Computed values

Task: estimate the r²SCAN on HSE06 geometries result for the Sb_N defect in GaN (gallium(III) nitride) (charge +2, spin 1, about C1 symmetry, nucleus: N with 4 Ga at 1.90 to 1.98 Å, 3.25 Å from the atom with the most spin, mean of 2 alike) (remark: the ground state is unsure).
Answer: e²Qq/h (¹⁴N) 0.54 MHz and spin-up minus spin-down electron count in the atom's Voronoi cell 0.097 electrons

Q: What does r²SCAN on HSE06 geometries give for the Mn_Si defect in beta-trisilicon tetranitride (charge -2, spin 5/2, about Cs symmetry, nucleus: N with 2 Si at 1.64 Å and 1 Mn at 1.99 Å, 1.99 Å from the atom with the most spin)?
A: The e²Qq/h (¹⁴N) is 1.37 MHz and the spin-up minus spin-down electron count in the atom's Voronoi cell is 0.086 electrons.

Q: What does r²SCAN on HSE06 geometries give for the P_Al defect in AlN (aluminium nitride) (charge +1, spin 1/2, about Cs symmetry, nucleus: N with 1 P at 1.75 Å and 3 Al at 1.93 to 1.98 Å, 1.75 Å from the atom with the most spin, mean of 2 alike) (remark: this charge is never the stable one)?
A: The e²Qq/h (¹⁴N) is 2.25 MHz and the spin-up minus spin-down electron count in the atom's Voronoi cell is 0.111 electrons.

Q: What does r²SCAN on HSE06 geometries give for a vacancy of O next to a vacancy of O in Si2N2O (Cmc21) (charge +1, spin 1/2, about Cs symmetry, nucleus: N with 3 Si at 1.70 to 1.75 Å, 1.7 Å from the atom with the most spin, mean of 2 alike) (remark: this charge is never the stable one)?
A: The e²Qq/h (¹⁴N) is -2.11 MHz and the spin-up minus spin-down electron count in the atom's Voronoi cell is 0.056 electrons.

Q: What does r²SCAN on HSE06 geometries give for the (V_B + H_i) complex in hexagonal boron nitride (at the measured lattice, charge -1, spin 1/2, about C2v symmetry, nucleus: N with 2 B at 1.39 to 1.41 Å, with the most spin, mean of 2 alike)?
A: The e²Qq/h (¹⁴N) is 1.01 MHz and the spin-up minus spin-down electron count in the atom's Voronoi cell is 0.424 electrons.